First-principles data

crystal	case	theory	remark	result
amorphous 2:2:1 indium-gallium-zinc oxide	O atom (bonded to 2 In, 1 Ga and 1 Zn at 1.92 to 2.29 Å), quenched structure 5, no defects	r²SCAN with semicore states	such values missed their lab check; a learned potential made the glass	oxygen-17 quadrupolar coupling C_Q -2.42 MHz
amorphous 2:1:1 indium-gallium-zinc oxide	O atom (bonded to 1 In, 1 Ga and 1 Zn at 1.83 to 2.09 Å), quenched structure 1, no defects	r2SCAN meta-GGA	such values missed their lab check; a learned potential made the glass	oxygen-17 quadrupolar coupling C_Q 5.18 MHz; electric field gradient asymmetry parameter 0.83
amorphous InGaZnO4 (cooled at 3 K/ps)	O atom (bonded to 2 In and 1 Ga; 2.90 Å from the defect) at an O vacancy holding one H (charge +1; as H on metal; the missing O was bonded to 3 In and 1 Zn; nearest metals Zn at 2.0 Å, In at 2.0 Å, In at 2.7 Å, In at 3.1 Å and Ga at 3.3 Å)	HSE06 on r²SCAN geometries	such values missed their lab check; a learned potential made the glass	oxygen-17 quadrupolar coupling C_Q 6.05 MHz
amorphous 5:1:3 indium-gallium-zinc oxide	O atom (bonded to 3 In; to 3 In and 1 Ga without the defect; 3.00 Å from the defect) at an O vacancy holding two H (charge 0; as two H on metals; the missing O was bonded to 3 In and 1 Zn; nearest metals In at 1.9 Å, In at 2.5 Å, In at 2.5 Å, Zn at 2.6 Å and In at 3.6 Å)	HSE06 on r²SCAN geometries	such values missed their lab check; a learned potential made the glass	oxygen-17 quadrupolar coupling C_Q 3.28 MHz
indium zinc oxide (amorphous, 5 In per 1 Zn)	O atom (bonded to 3 In and 1 Zn; 3.04 Å from the defect) at an O vacancy (charge +2; the missing O was bonded to 1 In and 2 Zn; nearest metals In at 2.4 Å, Zn at 2.4 Å, Zn at 2.7 Å, In at 3.6 Å and In at 3.7 Å)	HSE06 on r²SCAN geometries	such values missed their lab check; a learned potential made the glass	oxygen-17 quadrupolar coupling C_Q -1.96 MHz
indium gallium oxide (amorphous, 3 In per 1 Ga)	O atom (bonded to 3 In and 1 Ga at 1.89 to 2.33 Å), quenched structure 3, no defects	HSE06 on r²SCAN geometries	such values missed their lab check; a learned potential made the glass	oxygen-17 quadrupolar coupling C_Q 2.34 MHz
indium zinc oxide (amorphous, 1 In per 3 Zn)	O atom (bonded to 2 In and 2 Zn; 2.99 Å from the defect) at an O vacancy (charge +2; the missing O was bonded to 3 In and 1 Zn; nearest metals Zn at 1.7 Å, In at 2.6 Å, In at 2.7 Å, In at 2.8 Å and Zn at 3.2 Å)	LAK on r²SCAN geometries	such values missed their lab check; a learned potential made the glass; includes a lasting rearrangement of the glass	oxygen-17 quadrupolar coupling C_Q -1.44 MHz
amorphous 1:3:6 indium-gallium-zinc oxide	O atom (bonded to 4 Zn; 2.93 Å from the defect) at an O vacancy holding one H (charge -1; as H on metal; the missing O was bonded to 1 Ga and 2 Zn; nearest metals Ga at 1.5 Å, Zn at 1.7 Å, Zn at 1.8 Å, Zn at 2.7 Å and Ga at 3.3 Å)	LAK on r²SCAN geometries	such values missed their lab check; a learned potential made the glass; metals trap two of the electrons, and in HSE06 such forms are almost never as stable as charge +1	oxygen-17 quadrupolar coupling C_Q 2.24 MHz
amorphous 5:1:6 indium-gallium-zinc oxide	O atom (bonded to 4 Zn at 1.95 to 2.08 Å), quenched structure 4, no defects	LAK on r²SCAN geometries	such values missed their lab check; a learned potential made the glass	oxygen-17 quadrupolar coupling C_Q -2.73 MHz
amorphous 4:1:1 indium-gallium-zinc oxide	O atom (bonded to 3 In and 1 Ga; 3.82 Å from the defect) at an O vacancy (charge +2; the missing O was bonded to 3 In and 1 Zn; nearest metals In at 2.4 Å, In at 2.4 Å, In at 2.5 Å, Zn at 2.5 Å and Zn at 3.2 Å)	HSE06 on r²SCAN geometries	such values missed their lab check; a learned potential made the glass	oxygen-17 quadrupolar coupling C_Q 2.38 MHz
amorphous 2:1:2 indium-gallium-zinc oxide	O atom (bonded to 2 In and 2 Zn; 3.81 Å from the defect) at interstitial H (charge -1; as a hydroxyl; nearest metals Ga at 2.3 Å, In at 2.4 Å, Zn at 2.7 Å, In at 2.7 Å and Zn at 2.8 Å)	LAK on r²SCAN geometries	such values missed their lab check; a learned potential made the glass; it may ionize in a larger cell; metals trap two of the electrons, and in HSE06 such forms are almost never as stable as charge +1	oxygen-17 quadrupolar coupling C_Q 3.02 MHz
amorphous 1:3:2 indium-gallium-zinc oxide	O atom (bonded to 2 In and 1 Ga; 2.66 Å from the defect) at an O vacancy holding one H (charge +1; as H on metal; the missing O was bonded to 1 In and 2 Ga; nearest metals Ga at 1.8 Å, In at 2.1 Å, Ga at 2.8 Å, Ga at 3.2 Å and Ga at 3.2 Å)	LAK on r²SCAN geometries	such values missed their lab check; a learned potential made the glass	oxygen-17 quadrupolar coupling C_Q 5.70 MHz
amorphous In-Ga-Zn oxide (In:Ga:Zn = 1:1:4)	O atom (bonded to 1 Ga and 2 Zn at 1.79 to 1.96 Å), defect-free, quenched sample 3	LAK on r²SCAN geometries	such values missed their lab check; a learned potential made the glass	oxygen-17 quadrupolar coupling C_Q 3.94 MHz
amorphous 2:1:3 indium-gallium-zinc oxide	O atom (bonded to 2 In, 1 Ga and 1 Zn at 1.97 to 2.28 Å), quenched structure 1, no defects	HSE06 on r²SCAN geometries	such values missed their lab check; a learned potential made the glass	oxygen-17 quadrupolar coupling C_Q -2.82 MHz
amorphous In-Ga-Zn oxide (In:Ga:Zn = 1:2:1)	O atom (bonded to 1 In, 1 Ga and 1 Zn; 2.93 Å from the defect) at an O vacancy holding two H (charge +2; as one H on metal and a hydroxyl; the missing O was bonded to 1 In, 2 Ga and 1 Zn; nearest metals Ga at 1.7 Å, Ga at 2.2 Å, In at 2.4 Å, Zn at 2.5 Å and Zn at 3.6 Å)	HSE06 on r²SCAN geometries	such values missed their lab check; a learned potential made the glass	oxygen-17 quadrupolar coupling C_Q 4.97 MHz
glassy Ga2O3	O atom (bonded to 3 Ga; 3.05 Å from the defect) at interstitial H (charge +1; as a hydroxyl; nearest metals Ga at 2.5 Å, Ga at 2.6 Å, Ga at 2.6 Å, Ga at 3.2 Å and Ga at 3.3 Å)	LAK on r²SCAN geometries	such values missed their lab check; a learned potential made the glass	oxygen-17 quadrupolar coupling C_Q 4.43 MHz
gallium zinc oxide (amorphous, 1 Ga per 1 Zn)	O atom (neighbours Ga at 1.87 Å (which has 4 O), Ga at 1.89 Å (4 O), Zn at 1.90 Å (4 O); 2.84 Å from the defect) at an O vacancy holding one H (charge +1; as H on metal; the missing O was bonded to 3 Ga; nearest metals Ga at 1.7 Å, Ga at 2.0 Å, Ga at 2.7 Å, Zn at 3.2 Å and Zn at 3.2 Å)	r2SCAN meta-GGA	such values missed their lab check; a learned potential made the glass	oxygen-17 quadrupolar coupling C_Q 5.77 MHz; electric field gradient asymmetry parameter 0.24
amorphous 1:1:2 indium-gallium-zinc oxide	O atom (bonded to 2 Ga and 2 Zn; 3.57 Å from the defect) at interstitial H (charge +1; as a hydroxyl; nearest metals Zn at 2.3 Å, Zn at 2.6 Å, Zn at 2.6 Å, In at 2.7 Å and In at 2.8 Å)	HSE06 on r²SCAN geometries	such values missed their lab check; a learned potential made the glass	oxygen-17 quadrupolar coupling C_Q 3.01 MHz
indium zinc oxide (amorphous, 1 In per 5 Zn)	O atom (bonded to 1 In and 3 Zn; 2.86 Å from the defect) at an O vacancy holding one H (charge +1; as H on metal; the missing O was bonded to 4 Zn; nearest metals Zn at 2.0 Å, Zn at 2.1 Å, Zn at 2.2 Å, Zn at 2.6 Å and Zn at 3.6 Å)	HSE06 on r²SCAN geometries	such values missed their lab check; a learned potential made the glass; includes a lasting rearrangement of the glass	oxygen-17 quadrupolar coupling C_Q -2.44 MHz
amorphous In-Ga-Zn oxide (In:Ga:Zn = 10:1:1)	O atom (bonded to 4 In at 2.14 to 2.33 Å), defect-free, quenched sample 1	r²SCAN with semicore states	such values missed their lab check; a learned potential made the glass	oxygen-17 quadrupolar coupling C_Q 1.24 MHz
amorphous 1:4:1 indium-gallium-zinc oxide	O atom (bonded to 2 In and 1 Ga; 2.97 Å from the defect) at interstitial H (charge +1; as a hydroxyl; nearest metals In at 2.5 Å, In at 2.7 Å, Ga at 3.0 Å, In at 3.2 Å and In at 3.3 Å)	HSE06 on r²SCAN geometries	such values missed their lab check; a learned potential made the glass	oxygen-17 quadrupolar coupling C_Q 4.73 MHz
amorphous In-Ga-Zn oxide (In:Ga:Zn = 3:1:1)	O atom (bonded to 3 In; 3.49 Å from the defect) at interstitial H (charge -1; as H on metal; nearest metals In at 1.9 Å, In at 2.1 Å, In at 2.9 Å, In at 3.2 Å and In at 3.7 Å)	LAK on r²SCAN geometries	such values missed their lab check; a learned potential made the glass; usually not the lowest form at this charge; includes a lasting rearrangement of the glass	oxygen-17 quadrupolar coupling C_Q 4.37 MHz
amorphous 4:2:3 indium-gallium-zinc oxide	O atom (bonded to 4 Zn; 2.91 Å from the defect) at interstitial H (charge -1; as a hydroxyl; nearest metals Ga at 2.3 Å, Zn at 2.5 Å, Zn at 2.5 Å, Zn at 2.5 Å and Ga at 2.6 Å)	LAK on r²SCAN geometries	such values missed their lab check; a learned potential made the glass; it may ionize in a larger cell; metals trap two of the electrons, and in HSE06 such forms are almost never as stable as charge +1	oxygen-17 quadrupolar coupling C_Q -2.22 MHz
amorphous 2:3:1 indium-gallium-zinc oxide	O atom (bonded to 2 In and 1 Ga; 2.25 Å from the defect) at an O vacancy (charge 0; the missing O was bonded to 2 In, 1 Ga and 1 Zn; nearest metals Ga at 1.6 Å, In at 1.7 Å, Zn at 2.1 Å, In at 2.5 Å and In at 3.5 Å)	HSE06 on r²SCAN geometries	such values missed their lab check; a learned potential made the glass	oxygen-17 quadrupolar coupling C_Q 5.46 MHz